amorphous Ga-Zn oxide (Ga:Zn = 2:1), Ga atom (bonded to 5 O; 3.54 Å from the defect) at an O vacancy holding one H (charge -1; as H on metal; the missing O was bonded to 2 Ga and 1 Zn; nearest metals Ga at 1.3 Å, Ga at 2.0 Å, Zn at 2.1 Å, Ga at 3.1 Å and Ga at 3.3 Å) | DFT (r2SCAN) (remark: such values missed their lab check; a learned potential made the glass; metals trap two of the electrons, and in HSE06 such forms are almost never as stable as charge +1) | nuclear quadrupole coupling constant C_Q of ⁷¹Ga -6.2 MHz | EFG asymmetry parameter η 0.35
Hf0.5Zr0.5O2 (polar orthorhombic, Pca2_1) co-doped with Al on 12.5% and Si on 6.25% of cation sites, with charge-compensating vacancies on 3.12% of the O sublattice, stress-free, Hf13Zr13Al4Si2O62 SQS supercell, one configuration | DFT (PBEsol) (remark: not checked against measurements; the polar phase is strongly distorted) | calculated electronic band gap (counting any defect levels) 3.27 eV
2×1-reconstructed Si(100) with NH2 and H sharing each dimer and no alternation of the NH2 side along the row, reaction N-H* + Hf(NEtMe)4 → N-Hf(NEtMe)3* + HNEtMe (first ligand exchange), surface cell area 1.18 nm² | r2SCAN+rVV10 | zero-point vibrational energy (ZPVE) correction to the adsorption energy of the reactant before it reacts 0.03 eV | change in zero-point energy from the separated reactants to the separated products 0.02 eV
first intermediate in the aqueous oxidation of the Si-H bond of Si(SiH3)(OH)2-H (a cluster model of silicon) by peracetic acid, 3 further explicit waters, etchant at 1 mol/L, multistep oxidation; at this point: adduct | B3LYP-D4/C-PCM | Si–H(leaving group) distance 1.488 angstrom
Au(111) with its terrace covered by 5.2 Cl per nm², etch step *AuCl + *Cl → AuCl2(g) (the Au is an adatom, and takes Cl from the terrace), surface unit cell of 1.16 nm² | RPBE//r2SCAN+rVV10 (remark: not checked against measurements; the open-shell product is less sure) | net reaction energy after product desorption 0.52 eV | E_des of the gaseous product 1.14 eV
gaseous HfEt, name: ethylhafnium | r2SCAN-D4//ωB97X-D3(BJ) (remark: not checked against measurements; more diffuse functions might bind the anion more; the ion is at best metastable) | adiabatic electron affinity 0.31 eV | anion vertical electron detachment energy (VEDE) 0.33 eV
α-quartz SiO2, nitrogen interstitial defect, charge +1, atom: N with 1 O at 1.22 Å and 2 Si at 1.86 to 1.88 Å, part of the defect | DFT (r2SCAN) | net Bader charge on N in the ground state -0.52 e
dipolar dissociation (DD) channel e⁻ + SF5Cl → Cl⁻ + [SF5]⁺ + e⁻ (gas phase) | CCSD(T)//ωB97X-D3(BJ) (remark: not checked against measurements) | thermodynamic threshold energy at 0 K 8.55 eV
amorphous phase of In-Ga-Zn-O with 4:1:1 cation stoichiometry, O atom (bonded to 3 In and 1 Zn; 2.57 Å from the defect) at an O vacancy holding one H (charge +1; as H on metal; the missing O was bonded to 3 In and 1 Zn; nearest metals Zn at 1.9 Å, In at 2.1 Å, In at 2.2 Å, In at 2.4 Å and In at 3.6 Å) | LAK on r2SCAN geometries (remark: such values missed their lab check; a learned potential made the glass) | C_Q (e²qQ/h) of ¹⁷O 4.23 MHz
diamond (C), iron on a lattice site, neutral charge state | r2SCAN + T-matrix and Boltzmann transport (remark: this method missed its lab check; rough, as it's largely extrapolated to long waves) | κ_L at 300 K with 1 × 10²¹ defects/cm³ 199 W/m-K
Ru2B3 (P63/mmc), relaxed using the r2SCAN functional | LAK | Sharvin conductance per unit area through the (0001) plane 0.354 ×10¹⁵ S/m² | Sharvin conductance per unit area through the (10-10) plane 0.502 ×10¹⁵ S/m² | Sharvin conductance per unit area through the (11-20) plane 0.533 ×10¹⁵ S/m² | Sharvin conductance per unit area through the (10-11) plane 0.515 ×10¹⁵ S/m²
isolated yttrium adatom on an unsupported 2H-MoSe2 monolayer | hybrid DFT (HSE06) (remark: the same atoms are lower as another defect; the spin is unsure; such sites, shapes and spins missed their lab check) | total spin magnetization for charge state 0 3 μB
rutile SnO2 (P42/mnm), potassium-on-tin substitution | r2SCAN with HSE06 band edges + a polaron self-interaction correction (remark: an unsure finite-size correction; the host's gap may be too narrow) | charge-state transition level (2-/3-) referenced to the VBM 2.24 eV | charge-state transition level (2-/3-) under the CBM 0.61 eV
gas-phase dissociative electron attachment e⁻ + Ni(vtms)(CO)2 → Ni(vtms)(CO)⁻ + CO, vtms: vinyltrimethylsilane | ωB97M-V//ωB97X-D3(BJ) (remark: not checked against measurements; the double hybrid and the other functionals disagree) | thermodynamic threshold energy at 0 K 0.84 eV
rutile TiO2 with 2 Y for Ti and 2 interstitial H in 8 formula units, lowest arrangement found, stress-free, space group Ima2, the ideal rutile cell's axes a ≤ b, single domain at 0 K and fixed strain | DFT (PBEsol) (remark: the same calculation in r2SCAN+rVV10 missed its lab check; undoped rutile TiO2 comes out much too soft) | relative permittivity ε_r in the c direction from the D–E chord between ±1 MV/cm 62.5 | P_c(E_c = 1 MV/cm) − P_c(0) for a field along c 5.44 μC/cm² | ESD at 1 MV/cm along c 2.72 J/cm³
gaseous SeCl(NEtMe), name: chloro(ethylmethylamido)selenium | ωB97M-V//ωB97X-D3(BJ) (remark: the ion is at best metastable) | E(cation, optimized) − E(cation, neutral geometry) -0.62 eV